AgGa2Hf in P4/mmm, Hf_Ag⁰ defect, 32-atom supercell, referenced to the pure elements by r²SCAN+rVV10 (remark: doubtful: it includes the strain energy of another functional's geometry) → formation enthalpy -0.14 eV